| compound | system | method | remark | result |
|---|---|---|---|---|
| As-substituted 2H-MoS₂ (P63/mmc, 2.08% of S replaced, N_As = 7.7×10²⁰ cm⁻³) | non-SOC calculation, bulk layered phase, ordered array of charge-neutral dopants, undoped lattice constants from r2SCAN+rVV10 | HSE06 on r2SCAN+rVV10 geometries | this method missed its lab check | optical effective mass along c (undoped host with as many holes in rigid bands) 0.991 m_e; optical effective mass perpendicular to c (undoped host with as many holes in rigid bands) 0.732 m_e |
| SnO₂ (P42/mnm) at a substitutional Cl doping level of 5.7×10²⁰/cm³ (1.04% of O positions) | neutral dopants in a periodic supercell, undoped r2SCAN lattice parameters, C_2v site symmetry, without SOC | LAK on r2SCAN geometries | the same calculation in HSE06 missed its lab check; another form is close in energy, and other methods may prefer it | optical effective mass along c (undoped host with as many electrons in rigid bands) 0.309 m_e; optical effective mass perpendicular to c (undoped host with as many electrons in rigid bands) 0.376 m_e |